Q: What does GGA-PBEsol give for BaSrTi2O6 (I4mm)?
A: The mean atomic volume is 12.5 Å³ per atom.

Task: estimate the GGA-PBEsol result for the (110) surface of SrSnP (P4/nmm) (9.2 Å film).
Answer: work function Φ 3.53 eV